Q: What does rev-vdW-DF2 give for the Te_S/V_S complex (vacancy on the opposite side of the layer) in free-standing monolayer 2H-WS2 (remark: a lower bound, as the guest's own compounds aren't counted; not checked against measurements)?
A: The formation energy when neutral (W-rich, with Te from solid Te) is 1.90 eV and the formation energy when neutral (S-rich, with Te from solid Te) is 4.39 eV.

Q: What does r2SCAN+rVV10 give for As adatom on a freestanding 2H-MoS2 monolayer (remark: the same atoms are lower as another defect; not checked against measurements)?
A: The formation energy when neutral (from solid As) is 2.58 eV.

Q: What does r2SCAN+rVV10 give for Nb substitutional at the Te site of freestanding single-layer 2H-MoTe2 (remark: not checked against measurements)?
A: The formation energy when neutral (from bcc Nb and solid Te) is 3.24 eV.

Q: What does HSE06 give for P substituting for Se in an isolated 2H-WSe2 monolayer biaxially stretched by 4% (remark: a lower bound, as the guest's own compounds aren't counted; not checked against measurements)?
A: The formation energy when neutral (W-rich, with P from black P) is 0.54 eV and the formation energy when neutral (Se-rich, with P from black P) is 1.45 eV.